With DFT (PBE), we obtain for a neutral H interstitial in LiHS (Ama2) (48-atom cell, from the pure elements) (remark: doubtful: it includes the strain energy of another functional's geometry) a formation energy of 1.9 eV.
With DFT (PBEsol), we obtain for a neutral missing Zn atom (site 2 of 3) in ordered Mg0.5Zn0.5O (P3m1) (vs. pure elements, 36 atoms/cell) a formation energy of 5.6 eV.
Calculations on a neutral Te-on-Pt antisite (next to 2 S and 4 Se) in Pt3TeSSe4 (Cm) (27-atom cell, from the pure elements) with r2SCAN+D3(BJ) yield a formation energy of 1.8 eV.
Calculations on a neutral Te antisite on the S site in ordered PbS0.25Se0.5Te0.25 (Pmm2) (vs. pure elements, 32 atoms/cell) with PET-OMat-S (machine-learned potential) yield a formation energy of 0.2 eV.
Calculations on neutral Li in an interstitial position in WCrO4 (tungsten chromium oxide) (P-421m) (vs. pure elements, 24 atoms/cell) with r2SCAN meta-GGA (remark: doubtful: it includes the strain energy of another functional's geometry) yield a formation energy of -0.9 eV.
Calculations on a neutral missing Ti atom (site 1 of 2) in WTi3O8 (tungsten titanium oxide) (Cmmm) (vs. pure elements, 24 atoms/cell) with MS2 (remark: doubtful: it includes the strain energy of another functional's geometry) yield a formation energy of 4.2 eV.
Calculations on a neutral missing Te atom (next to 6 Ge) in ScGe2SbTe5 (P3m1) (vs. pure elements, 36 atoms/cell) with PET-OMat-S (machine-learned potential) (remark: doubtful: it includes the strain energy of another functional's geometry) yield a formation energy of 2.3 eV.
With DFT (PBEsol), we obtain for a neutral missing Sb atom (site 3 of 3) in a sheet of BiSb3Se4Te2 (vs. pure elements, 20 atoms/cell) a formation energy of 2.4 eV.
Calculations on a neutral Cu interstitial in Ge3Si5 (Amm2) (under +1% of biaxial strain in the (100) plane ({110} on the underlying cubic axes), 32-atom cell, Ge-rich) with PET-OMAD-S (machine-learned potential) yield a formation energy of 1.4 eV.
With optB88-vdW, we obtain for a neutral Te antisite on the Ag site in AgInTe2 (silver indium telluride) (R-3m) (vs. pure elements, 28 atoms/cell) (remark: doubtful: it includes the strain energy of another functional's geometry) a formation energy of 0.3 eV.
Calculations on a neutral Ge vacancy (site 5 of 6) in Ge6Si (C2/m) (42-atom cell, Si-rich) with r2SCAN meta-GGA (remark: doubtful: it includes the strain energy of another functional's geometry) yield a formation energy of 3.2 eV.
Calculations on a neutral missing S atom in a sheet of TaS2 (tantalum sulfide) (S-rich limit, 36-atom supercell) with MACE-MPA-0 (machine-learned potential) yield a formation energy of 2.5 eV.